DFT results

Formula  Symmetry  Case  Theory  Remark  Result
RuTiAl  I4mm  -  HSE12  -  net magnetization 0.33 Bohr magnetons per atom
Li$_{2}$HgBr$_{4}$  P$\bar{4}$2m, #111  -  MACE-MPA-0 (machine-learned potential)  -  E$_{f}$ -1.22 eV per atom
Cs2RbAsF6  Fm-3m  -0.8% uniaxial strain along [110]  DD-RSH-CAM  -  calculated lowest direct band-gap energy E$_{dir}$ 8.530 eV
ordered AgGaSe$_{1.5}$Te$_{0.5}$  C2, #5  -  HSE06  -  lattice constant a 12.78 Å; b-axis length 6.065 Å; c-axis lattice parameter 6.177 Å; crystallographic density D$_{x}$ 5.637 g/cc; average nearest-neighbor distance 2.513 Å; conventional unit-cell parameter β 117.6 °
TaNi$_{5}$  Cmmm, #65  (001) in-plane biaxial strain of -2.25%  HSE06  -  mean density of states in a window of roughly ±0.2 eV centred on E$_{F}$ 0.452 states/eV per atom; E$_{strain}$ 12.05 meV/atom; mean in-plane stress (negative in compression) -7.740 GPa
MoZnSb  I4mm, #107  -  TM  -  calculated E$_{g}$ 0.00 eV
In2Ga2AlAs5  I-4m2  +1.6% biaxial strain in the (001) plane  HSE06  -  lowest Γ-point phonon frequency excluding acoustic modes (imaginary reported as negative) 51.48 cm-1
Mn$_{2}$FeSi  Pmmm, #47  -  PBEsol  doubtful  mean density of states in a window of roughly ±0.2 eV centred on E$_{F}$ 0.821 states/eV per atom; mean Fermi velocity ⟨v$_{F}$⟩ 1.772 10⁵ m/s; spin polarization around the Fermi energy 76.17 %; Hill-averaged shear modulus G$_{H}$ 128.4 GPa; Young's modulus (Voigt–Reuss–Hill average) 326.4 GPa; largest local magnetic moment (spin contribution) 2.238 μB
HfTiGeSi3  C2  -  optB88-vdW  doubtful: it includes the strain energy of another functional's geometry  E$_{f}$ -0.38 eV per atom
SiS2  I4/mcm  -  HSE06  -  calculated E$_{g}$ 0.00 eV
Mg2Sc2Cu  I4/mmm  -  r²SCAN+rVV10  -  mean density of states in a window of roughly ±0.2 eV centred on E$_{F}$ 0.636 states/eV per atom
La3ScO6  R-3  -  SG4  -  mean atomic volume 16.1 Å3/atom
ordered Cd$_{0.25}$Zn$_{0.75}$Se$_{0.25}$Te$_{0.75}$  R3m, #160  -  WC  -  E$_{f}$ -0.35 eV per atom
Cu2InGaS4  I-4  on the lattice of Cu2InGaSe4  evGW0@r²SCAN  -  calculated E$_{g}$ 2.21 eV
BaLa$_{2}$SnO$_{6}$  R3, #146  at the lattice parameters of SrLa$_{2}$SnO$_{6}$  HSE06  -  calculated E$_{g}$ 5.08 eV
V$_{2}$MnFeRu$_{4}$  I4/mmm, #139  -  PET-OMat-S (machine-learned potential)  -  Hill-averaged shear modulus G$_{H}$ 96.82 GPa; Young's modulus (Voigt–Reuss–Hill average) 253.5 GPa; stiffness matrix element C11 307.6 GPa; stiffness matrix element C12 161.8 GPa; stiffness matrix element C13 184.2 GPa; stiffness matrix element C33 317.9 GPa